| crystal | case | theory | remark | oxygen K-edge photoabsorption onset (defined by σ reaching 0.25 Mb) [eV] | spectral centroid Ec of the oxygen K-edge absorption in the range 528 to 548 eV [eV] | O K-edge XAS peak position (1st of 5 peaks) [eV] | O K-edge photoabsorption peak location (no. 2 of 5) [eV] | O K-edge XANES peak position (peak 3 of 5) [eV] | energy of the 4th of 5 peaks in the oxygen K-edge X-ray absorption spectrum [eV] |
|---|---|---|---|---|---|---|---|---|---|
| amorphous InGaZnO4 (cooled at 270 K/ps) | O atom (neighbours Ga at 1.84 Å (which has 4 O), Zn at 2.02 Å (4 O), In at 2.03 Å (4 O); 3.01 Å from the defect) at an O vacancy (charge 0; the missing O was bonded to 1 In and 2 Zn; nearest metals Zn at 1.7 Å, Zn at 1.7 Å, In at 2.5 Å, Ga at 3.6 Å and Zn at 3.6 Å), 1 eV broadening, energy scale calibrated to ZnO's measured peak | LAK with a full core hole on r2SCAN geometries | such values missed their lab check; a learned potential made the glass | 530.82 | 538.61 | 531.3 | 534.7 | 539.2 | 543.8 |